Task: estimate the r2SCAN with semicore states result for an O atom (bonded to 1 In and 2 Ga at 1.81 to 2.06 Å) in a-InGaZnO<sub>4</sub> model prepared by cooling at 3 K/ps (pristine structure from quench run 2) (remark: such values missed their lab check; a learned potential made the glass).
Answer: NQCC C_Q for ¹⁷O 4.86 MHz